Calculated properties

Ag₃Sc₂YS₆ [P31m] was studied in DFT-PBEsol, where its ΔHf equals -1.30 eV atom⁻¹.

Within DFT-HSE06, the V(N)⁰ defect (next to 3 Sc and 3 Y) in AlSc₂YN₄ [R-3m] (pure-element reservoirs, 32-atom supercell) (remark: doubtful: it includes the strain energy of another functional's geometry) is found to have a formation enthalpy of 4.03 eV.